DFT results

DFT (LDA) predicts that a (100)-oriented surface of tetragonal intermetallic SrScIn (P4/nmm, #129) (9.8 Å film) has a conduction band minimum below the vacuum level of 2.60 eV.

DFT (r2SCAN) gives a neutral Se-on-Pd antisite in a sheet of Pd2Se3 (20-atom cell) a conduction band minimum below the vacuum level of 4.50 eV.

HSE12s+SOC predicts that a (010)-oriented surface of monoclinic GaAlSSe2 (Cc, #9) (17.2 Å film) has a conduction band minimum below the vacuum level of 3.61 eV.

r²SCAN+D3(BJ)-ATM predicts that a (001)-oriented surface of monoclinic VSiO3 (C2/c, #15) (7.4 Å film) (remark: not the ground state) has a conduction band minimum below the vacuum level of 4.07 eV.